Computed values

| crystal | symmetry | case | method | ΔE$_{sub}$ [eV] |
|---|---|---|---|---|
| ferroelectric LiTaO3 | R3c | Zr substituting for Ta, 1 in 8 | PBEsol | 1.56 |